Calculated properties

Fe4CoGa in Cm by PBEsol (remark: doubtful: the cell and its end members may not have kept one structure) => alloy formation enthalpy from the C2/m parent compounds Co5Ga and Fe5Ga -7.937 meV/atom